First-principles data

1. InGaZnO4 (space group R3m) with 6.25% Sc substitution on the Ga sublattice (7.7×10²⁰ cm⁻³), non-SOC calculation, crystal with distinct Ga and Zn layers, ordered array of charge-neutral dopants, undoped lattice constants from r2SCAN: TASK on r2SCAN geometries (remark: not checked against measurements) mean energy of the Sc d level in the conduction band (above the valence band edge) 5.99 eV, bottom of the Sc d level in the conduction band (above the valence band edge) 5.90 eV, top of the Sc d level in the conduction band (above the valence band edge) 6.16 eV, filling of the Sc d level in the conduction band 0.0 %, share on Sc of the Sc d level in the conduction band 63 %